First-principles data

## NbPd$_2$ (space group Cmcm)
GGA-PBEsol results
formation energy: -0.4 eV/atom

## Rb$_2$MnI$_4$ (space group I4/mmm), biaxial ε$_∥$ = -2.25%, (001) plane
HSE results
calculated band gap: 3.6 eV

## CdHg$_3$Zn$_4$Se$_8$ (space group P3m1)
GGA-PBEsol results
lowest optical phonon at the zone centre (negative if imaginary): 15.74 cm⁻¹

## CaMg$_3$Si$_2$ (space group Pn$\bar{3}$m)
HSE results
calculated band gap: 0.6 eV